Computed values

C6H4N4O3Zn (space group P21/c) was studied in r2SCAN+rVV10, where its layer thickness between outermost atomic planes equals 8.21 Å, its repeat distance per layer in the bulk equals 7.92 Å and its closest interlayer contact distance equals 2.30 Å.

Within r2SCAN+rVV10, Bi3PoCl7 (space group P3m1) is found to have a layer thickness between outermost atomic planes of 3.72 Å, a lattice strain on going from bulk to free-standing monolayer of 0.6 %, a repeat distance per layer in the bulk of 6.29 Å and a closest interlayer contact distance of 3.63 Å.

C6H4N3NaO3S (space group P21/c) was studied in r2SCAN+rVV10, where its layer thickness between outermost atomic planes equals 16.00 Å, its repeat distance per layer in the bulk equals 17.64 Å and its closest interlayer contact distance equals 2.98 Å.

Within r2SCAN+rVV10, InTeF (space group P21/m) is found to have a layer thickness between outermost atomic planes of 3.92 Å, a repeat distance per layer in the bulk of 6.16 Å and a closest interlayer contact distance of 3.59 Å.

Within r2SCAN+rVV10, SnSbTe4 (space group C2/m) is found to have a layer thickness between outermost atomic planes of 3.56 Å, a repeat distance per layer in the bulk of 6.02 Å and a closest interlayer contact distance of 3.27 Å.

Within r2SCAN+rVV10, Nb3PoI7 (space group P3m1) is found to have a layer thickness between outermost atomic planes of 4.05 Å, a lattice strain on going from bulk to free-standing monolayer of 0.0 %, a repeat distance per layer in the bulk of 7.05 Å and a closest interlayer contact distance of 3.79 Å.

FeMnTe4 (space group C2/m) was studied in r2SCAN+rVV10, where its layer thickness between outermost atomic planes equals 3.21 Å, its repeat distance per layer in the bulk equals 5.88 Å and its closest interlayer contact distance equals 3.64 Å.

Pb2SrAs2 (space group R-3m) was studied in r2SCAN+rVV10, where its layer thickness between outermost atomic planes equals 6.84 Å, its lattice strain on going from bulk to free-standing monolayer equals -1.7 %, its repeat distance per layer in the bulk equals 9.38 Å and its closest interlayer contact distance equals 3.65 Å.